Formula	Space group	System	Functional	Remark	CBM effective mass [m_0]
Mg1 O2 Zn1	#8	ε = +2.4% along [010], all other strain components zero	GGA-PBE	-	0.25
WMoSe4	P-3m1	at 6 GPa	GGA-PBEsol	-	0.44
HfGeSi2O8	I-4m2	-	GGA-PBE	-	0.38
Ga2B2N3As	Pmm2	-	r2SCAN+rVV10	-	0.36
Ga1 N4 Sc2 Y1	#12	uniaxial strain ∥ [001]: -1.2%	r2SCAN meta-GGA	-	0.30
Br7 Ga4	#166	+0.75% (0001) biaxial strain	r2SCAN meta-GGA	-	0.60
N2 Sr2 Zn1	#139	-1% (100) biaxial strain	GGA-PBEsol	doubtful	0.56
Al4Se3S	P3m1	+2.4% biaxial strain in the (0001) plane	PBE+D3(BJ)	-	0.45
Al3 Ga5 N8	#8	-2.4% (001) biaxial strain	GGA-PBE	-	0.23
GeBi2Sb2Te7	P-3m1	-	LDA (VWN)	doubtful: the gap is so narrow that the bands may be inverted	0.10
Bi2 Sb4 Te9	-	2D slab, biaxially strained in plane by -1%	GGA-PBE	-	0.10
La2 Pb1 S4	#122	(110) in-plane biaxial strain of -2.4%, no out-of-plane cell relaxation	GGA-PBEsol	doubtful	0.48
Br3 S2 Sb1 Sn2	#36	-	rev-vdW-DF2	-	0.34
BST50 (BaSrTi$_2$O$_6$)	#107	ε = +4.5% along [100], all other strain components zero	GLLB-SC	-	0.83
Zr2Se3S	-	sheet, +3% biaxial strain in its plane	GGA-PBE	-	0.46
Ba1 Ca1 O6 Sn2	#123	-	GGA-PBEsol	-	0.19
Al1 Ga1 O3	#161	-	GGA-PBE	-	0.32
Mo1 O6 W1	#103	-1.5% (001) biaxial strain	GGA-PBEsol	doubtful	0.26
Ga1 In1 O6 Y2	#187	ε = +2% along [11$\bar{2}$0], all other strain components zero	GGA-PBEsol	-	0.37
Sn2S3Se	P3m1	-	PBEsol+D3(BJ)	-	0.32
GeHf5N8	I-4	-	rev-vdW-DF2	-	0.67
Al6 As1 P5	#156	at a pressure of 3 GPa	PBEsol+D3	-	0.31
Tl2SrPbI6	C2/m	-	GGA-PBEsol	-	0.33
Ba2Bi2O5	P21/c	+2.4% biaxial strain in the (001) plane	GGA-PBE	-	0.62